We ran DFT (PBEsol) on Ag2ZnSnS4 [I-42m] (+0.5% biaxial strain in the (001) plane) (remark: doubtful: the gap is so narrow that the bands may be crossed or inverted) and found that its theoretical electronic band gap is 0.11 eV.
When YbNi₄Cd [F-43m] (-2% biaxial strain in the (111) plane) is calculated with HISS, the theoretical electronic band gap is 0.00 eV.
We ran r2SCAN meta-GGA on GaAl₂B₂N₅ [Imm2] and found that its theoretical electronic band gap is 3.32 eV.
When Rb₃KS₂ [P-4m2] is calculated with HSEsol, the theoretical electronic band gap is 2.83 eV.
We ran vdW-DF2 on Mg4ZnS5 [R3m] and found that its theoretical electronic band gap is 2.41 eV.
When AlW3 [P4/mmm] is calculated with HSE06 hybrid DFT, the theoretical electronic band gap is 0.00 eV.
When BaMgCu₂P₂ [P-3m1] (-0.5% biaxial strain in the (11-20) plane) is calculated with r2SCAN+SOC, the theoretical electronic band gap is 0.00 eV.
When BaIr₂P₂ [I4/mmm] (on the lattice of BaIr2As2) is calculated with HSE06 hybrid DFT, the theoretical electronic band gap is 0.00 eV.
When Ti2Al [P-62m] is calculated with BLYP, the theoretical electronic band gap is 0.00 eV.
When Ga₂TaAsO₈ [Cmmm] (-1.2% biaxial strain in the (010) plane) is calculated with r2SCAN meta-GGA, the theoretical electronic band gap is 1.89 eV.
When BeMg₃S₂Se₂ [R3m] is calculated with HSE06 hybrid DFT, the theoretical electronic band gap is 3.79 eV.
When Hg₃ZnSeTe₃ [Pmm2] (+2.4% biaxial strain in the (001) plane, other dimensions held) is calculated with HISS, the theoretical electronic band gap is 0.54 eV.